Computed values

[isotropic Eliashberg theory in r2SCAN] Zr2CS MAX phase (space group P63/mmc): T_c (isotropic Migdal–Eliashberg) = 0.0 K
[isotropic Eliashberg theory in r2SCAN] AlNbTiC (space group P-3m1): T_c (isotropic Migdal–Eliashberg) = 0.0 K
[isotropic Eliashberg theory in r2SCAN] Zr4Zn2O (space group P4/mmm): T_c (isotropic Migdal–Eliashberg) = 0.5 K
[isotropic Eliashberg theory in r2SCAN] Al3Se2S2 (space group C2/m): T_c (isotropic Migdal–Eliashberg) = 0.6 K
[isotropic Eliashberg theory in PBEsol] Y4P2Cl3 (space group P-3m1): T_c (isotropic Migdal–Eliashberg) = 0.7 K
[isotropic Eliashberg theory in r2SCAN] MoZr4C4 (space group I4/m): T_c (isotropic Migdal–Eliashberg) = 1.7 K
[isotropic Eliashberg theory in PBEsol] Ti3GeN2 (space group P63/mmc): T_c (isotropic Migdal–Eliashberg) = 1.5 K
[isotropic Eliashberg theory in r2SCAN] PrPdSn (space group P-62m): T_c (isotropic Migdal–Eliashberg) = 0.0 K